DFT results

When an Ag atom occupying a Ga lattice site (Ag_Ga) in wurtzite GaN in P6₃mc (charge +1, spin 3/2, about C3v symmetry, nucleus: N with 3 Ga at 1.95 to 1.96 Å and 1 Ag at 2.14 Å, 2.14 Å from the atom with the most spin, mean of 4 alike) is calculated with DD-PBE0 on HSE06 geometries, the ¹⁴N isotropic hyperfine coupling constant is 7.32 MHz, the ¹⁴N dipolar HFCC A_dip (A∥ = A_iso + 2A_dip) is 7.04 MHz, the ¹⁴N nuclear quadrupole coupling constant is 2.68 MHz and the spin-up minus spin-down electron count in the atom's Voronoi cell is 0.493 electrons.

We ran r²SCAN on HSE06 geometries on a C atom occupying a N lattice site complexed with a Zn atom occupying an Al lattice site (C_N–Zn_Al) in wurtzite AlN (charge -1, spin 1/2, about C3v symmetry, nucleus: N with 4 Al at 1.88 to 1.92 Å, 2.97 Å from the atom with the most spin, mean of 3 alike) (remark: in a test radical the isotropic part was over 25% off the all-electron value) and found that its ¹⁴N isotropic hyperfine coupling constant is 6.81 MHz and its ¹⁴N dipolar HFCC A_dip (A∥ = A_iso + 2A_dip) is 2.00 MHz.

We ran PBEsol on HSE06 geometries on H at an interstitial site complexed with H at an interstitial site (Hᵢ–Hᵢ) in BN in F-43m (charge +1, spin 1/2, about C3v symmetry, nucleus: N with 4 B at 1.56 to 1.61 Å and 1 H at 1.68 Å, 1.68 Å from the atom with the most spin, mean of 3 alike) (remark: this charge is never the stable one) and found that its ¹⁴N isotropic hyperfine coupling constant is 13.0 MHz, its ¹⁴N dipolar HFCC A_dip (A∥ = A_iso + 2A_dip) is 3.61 MHz, its ¹⁴N nuclear quadrupole coupling constant is -0.56 MHz and its spin-up minus spin-down electron count in the atom's Voronoi cell is 0.060 electrons.